PBE run on ZrSi3O8 (Cmmm) finished: mass per unit volume = 4.507 g cm⁻³, mean nearest-neighbor separation = 1.831 Å, a-axis length = 6.100 Å, unit-cell parameter b = 6.367 Å, c lattice constant = 5.757 Å, ⟨d_NN⟩ (Si site, 6-fold coordination) = 1.840 Å
r2SCAN run on MnZrO3 (R-3) finished: mass per unit volume = 5.266 g cm⁻³, mean nearest-neighbor separation = 2.061 Å, a-axis length = 5.429 Å, c lattice constant = 14.39 Å, ⟨d_NN⟩ (Zr site, 6-fold coordination) = 2.118 Å